First-principles data

## third transition state in the aqueous cleavage of the Hf-N bond of HfF3-NH2 (a cluster model of the oxidised surface of a nitride of Hf) by H2O2 (keeping its O-O bond), 3 further explicit waters, etchant at 1 mol/L, a path on which the metal first binds the new group; at this point: Hf-N breaks and H transfer
ωB97M-V/SMD//B3LYP-D4 results
Hf–N(leaving group) Wiberg bond index: 0.15
net atomic charge of the hafnium centre from intrinsic atomic orbitals: 1.79 e
IAO charge on the leaving N: -0.83 e

## the transition state in the aqueous cleavage of the Hf-N bond of HfF3-NH2 (a cluster model of the oxidised surface of a nitride of Hf) by water, 3 further explicit waters, in pure water, hydrolysis; at this point: Hf-N breaks
ωB97M-V/SMD//B3LYP-D4 results
Hf–N(leaving group) Wiberg bond index: 0.11
net atomic charge of the hafnium centre from intrinsic atomic orbitals: 1.83 e
IAO charge on the leaving N: -0.84 e